DFT results

When a bismuth-on-tellurium substitution (Bi$_{\mathrm{Te}}$) in trigonal HfSe$_3$TeZr [No. 156] (1 in every 4 substituted) is calculated with PET-MAD-S 1.6 (machine-learned potential) (remark: doubtful: it includes the strain energy of another functional's geometry), the energy of substitution is 1.8 eV.